compound & space group & theory & calculated Eg [eV] \\
\hline
BeBrF & Ima2 & LDA & 4.86 \\